First-principles data

Task: estimate the r²SCAN result for TaAm3NaO6 [R-3c].
Answer: Ta–O nearest-neighbor distance 2.02 Å, Na–O nearest-neighbor distance 2.38 Å and Am–O nearest-neighbor distance 2.46 Å

Task: estimate the r²SCAN+rVV10 result for Tl4GeSiSe6 [P1].
Answer: Si–Se nearest-neighbor distance 2.23 Å, Ge–Se nearest-neighbor distance 2.31 Å and Tl–Se nearest-neighbor distance 3.06 Å

Q: What does r²SCAN give for ZnCu4Sr2Si3 [P-4m2]?
A: The Cu–Si nearest-neighbor distance is 2.43 Å, the Cu–Zn nearest-neighbor distance is 2.46 Å and the Sr–Si nearest-neighbor distance is 3.20 Å.

Q: What does r²SCAN give for ZnInAlS4 [I-4]?
A: The Al–S nearest-neighbor distance is 2.27 Å, the Zn–S nearest-neighbor distance is 2.34 Å and the In–S nearest-neighbor distance is 2.48 Å.

Q: What does r²SCAN give for RbPr(CO3)2 [C2/c]?
A: The C–O nearest-neighbor distance is 1.27 Å, the Pr–O nearest-neighbor distance is 2.41 Å and the Rb–O nearest-neighbor distance is 2.90 Å.

Q: What does r²SCAN give for Cu2CoY3 [Pnma]?
A: The Co–Cu nearest-neighbor distance is 2.38 Å and the Y–Co nearest-neighbor distance is 2.77 Å.

Task: estimate the r²SCAN result for Mn2FeCuN [P4/mmm].
Answer: Fe–N nearest-neighbor distance 1.87 Å, Mn–N nearest-neighbor distance 1.98 Å and Mn–Cu nearest-neighbor distance 2.72 Å

Q: What does r²SCAN+rVV10 give for H5BNCl [Cmc21]?
A: The N–H nearest-neighbor distance is 1.02 Å, the H–B nearest-neighbor distance is 1.20 Å and the B–Cl nearest-neighbor distance is 1.92 Å.

Q: What does r²SCAN+rVV10 give for AgTlRbI3 [P21/m]?
A: The Ag–I nearest-neighbor distance is 2.85 Å, the Tl–I nearest-neighbor distance is 3.40 Å and the Rb–I nearest-neighbor distance is 3.55 Å.

Q: What does r²SCAN give for Pt3IrLa6 [P21/c]?
A: The La–Ir nearest-neighbor distance is 2.78 Å and the La–Pt nearest-neighbor distance is 2.86 Å.

Q: What does r²SCAN give for GaRu4Mn3 [Pmmm]?
A: The Mn–Ru nearest-neighbor distance is 2.56 Å and the Ru–Ga nearest-neighbor distance is 2.59 Å.

Q: What does r²SCAN give for Na5Ga3F14 [P21/c]?
A: The Ga–F nearest-neighbor distance is 1.85 Å and the Na–F nearest-neighbor distance is 2.22 Å.